DFT results

With r²SCAN+rVV10, we obtain for PtTa2Se7 (C2/m) an exfoliation energy of 22.4 meV/Å², an exfoliation energy of 75 meV/atom, a layer work function of 5.24 eV, a layer thickness between outermost nuclei of 5.89 Å and a layer spacing in the crystal of 6.71 Å. Calculations on NiFeSe4 (C2/m) with r²SCAN+rVV10 yield an exfoliation energy of 26.4 meV/Å², an exfoliation energy of 94 meV/atom, a layer states at Fermi level of 0.33 per eV per atom, a layer work function of 5.28 eV and a layer net moment of 1.77 μB per formula unit. With r²SCAN+rVV10, we obtain for WO2F2 (Cc) an exfoliation energy of 24.5 meV/Å², an exfoliation energy of 73 meV/atom and a layer ionisation energy of 9.14 eV. Calculations on AlGeSe3 (P-31m) with r²SCAN+rVV10 yield an exfoliation energy of 15.9 meV/Å², an exfoliation energy of 56 meV/atom, an exfoliation energy from a better stacking of 17.7 meV/Å² and a layer ionisation energy of 6.17 eV.